Computed values

- (010)-oriented KZrSe<sub>2</sub>F surface (P2<sub>1</sub>/m, #11), 7.7 Å film: DFT-r2SCAN surface energy 0.47 J/m2
- LaAuCuGa2 (P4/nmm), (110) surface, 6.5 Å film: r2SCAN+rVV10 surface energy 1.40 J/m2
- (001)-oriented intermetallic MnFe<sub>3</sub>Ni<sub>2</sub> surface (C2/m, #12), 5.2 Å film: BLYP+SOC (remark: doubtful: it includes the strain energy of another functional's geometry) surface energy 1.70 J/m2
- tungsten indium oxide WInO<sub>4</sub> (Cmmm, #65), (010) surface, 10.5 Å film: DFT-HSE06 (remark: doubtful: it includes the strain energy of another functional's geometry) surface energy 0.83 J/m2
- ZnIn4P4S (R3m), (11-20) surface, 4.1 Å film: PET-OMAD-S (machine-learned potential) surface energy 0.54 J/m2
- hafnium gold nitride HfAuN (R-3m, #166), (11-20) surface, 10.5 Å film: vdW-DF-C09 (remark: doubtful: it includes the strain energy of another functional's geometry) surface energy 1.87 J/m2
- (10-10)-oriented intermetallic Nb<sub>2</sub>CuAl<sub>3</sub> surface (P6<sub>3</sub>/mmc, #194), 13.3 Å film: DFT-PBEsol surface energy 2.28 J/m2
- (101)-oriented intermetallic NiBi<sub>4</sub> surface (P4/nbm, #125), 9.0 Å film: DFT (LDA) (remark: doubtful: it includes the strain energy of another functional's geometry) surface energy 0.57 J/m2
- SrZrSe3 (Pnma), (010) surface, 7.9 Å film: N12 (remark: doubtful: it includes the strain energy of another functional's geometry) surface energy 0.42 J/m2
- (11-20)-oriented Ba<sub>2</sub>AuO<sub>2</sub>I surface (R-3m, #166), 8.7 Å film: sX-LDA (remark: doubtful: it includes the strain energy of another functional's geometry) surface energy 0.47 J/m2
- TaPd2Cu (P4/mmm), (110) surface, 6.0 Å film: DFT (LDA) (remark: doubtful: it includes the strain energy of another functional's geometry) surface energy 2.30 J/m2
- (001)-oriented Hf<sub>3</sub>Nb<sub>2</sub>C<sub>3</sub>N<sub>2</sub> surface (I4/mmm, #139), 11.3 Å film: MACE-MPA-0 (machine-learned potential) surface energy 2.59 J/m2
- aluminum tin sulfide AlSnS<sub>2</sub> (I4/mcm, #140), (100) surface, 15.6 Å film: DFT-r2SCAN surface energy 0.06 J/m2
- PdAg3 (P63/mmc), (10-10) surface, 9.8 Å film: DFT-r2SCAN surface energy 1.05 J/m2
- TiIrZnGa (F-43m), (110) surface, 8.6 Å film: MACE-MPA-0 (machine-learned potential) surface energy 1.33 J/m2
- (010)-oriented Al<sub>2</sub>B<sub>2</sub>N<sub>3</sub>As surface (Cm, #8), 6.6 Å film: BLYP (remark: doubtful: it includes the strain energy of another functional's geometry) surface energy 0.64 J/m2
- VAu3 (P63/mmc), (10-10) surface, 9.9 Å film: MS1 (remark: not the ground state; doubtful: it includes the strain energy of another functional's geometry) surface energy 0.93 J/m2
- (101)-oriented intermetallic Ba<sub>9</sub>Ga<sub>4</sub> surface (I4/m, #87), 10.4 Å film: DFT-r2SCAN surface energy 0.32 J/m2
- silver nickel gallium fluoride Ag<sub>2</sub>NiGaF<sub>8</sub> (Cmmm, #65), (010) surface, 7.4 Å film: DFT-HSE06 (remark: doubtful: it includes the strain energy of another functional's geometry) surface energy 0.11 J/m2
- (11-20)-oriented intermetallic Cu<sub>6</sub>Zn surface (R-3, #148), 10.1 Å film: DFT-HSE06 (remark: doubtful: it includes the strain energy of another functional's geometry) surface energy 1.50 J/m2
- (10-11)-oriented intermetallic Mg<sub>6</sub>PtAg<sub>2</sub> surface (P-3m1, #164), 11.0 Å film: DFT-PBEsol surface energy 0.94 J/m2
- (110)-oriented intermetallic Ag<sub>3</sub>Cu<sub>7</sub> surface (Pmmm, #47), 8.1 Å film: DFT-HSE06 (remark: doubtful: it includes the strain energy of another functional's geometry) surface energy 1.12 J/m2
- Mg2RhAu (Fm-3m), (110) surface, 8.9 Å film: DFT-HSE06 (remark: doubtful: it includes the strain energy of another functional's geometry) surface energy 1.18 J/m2
- (110)-oriented Pd<sub>4</sub>SiP surface (I4<sub>1</sub>/amd, #141), 4.0 Å film: PET-MAD-S 1.6 (machine-learned potential) surface energy 1.17 J/m2
- (100)-oriented Sr<sub>5</sub>N<sub>2</sub>S<sub>2</sub> surface (C2/m, #12), 11.3 Å film: HISS (remark: doubtful: it includes the strain energy of another functional's geometry) surface energy 0.44 J/m2
- (100)-oriented Rb<sub>2</sub>MgHF<sub>3</sub> surface (Immm, #71), 8.1 Å film: DFT (LDA) (remark: doubtful: it includes the strain energy of another functional's geometry) surface energy 0.45 J/m2
- (110)-oriented intermetallic CrCu<sub>8</sub> surface (I4/mmm, #139), 10.8 Å film: r2SCAN+rVV10 surface energy 2.01 J/m2
- Hf2Ni (I4/mcm), (100) surface, 9.5 Å film: DFT-PBEsol surface energy 2.28 J/m2
- (0001)-oriented intermetallic Mg<sub>4</sub>Zn<sub>3</sub> surface (P6<sub>3</sub>/m, #176), 11.5 Å film: DFT-PBEsol surface energy 0.72 J/m2
- (110)-oriented intermetallic SrAg<sub>2</sub>Al<sub>2</sub> surface (P4/nmm, #129), 6.6 Å film: DFT-r2SCAN surface energy 0.92 J/m2
- rutile (TiO<sub>2</sub>), (110) surface, 13.0 Å film: SCAN (remark: doubtful: it includes the strain energy of another functional's geometry) surface energy 0.69 J/m2 [lab value: TiO2 (rutile, P42/mnm): mean surface energy 2.2 J/m² (surface enthalpy)]
- NiAgCu4Al2 (R3m), (11-20) surface, 4.1 Å film: SevenNet-0 (machine-learned potential) surface energy 1.18 J/m2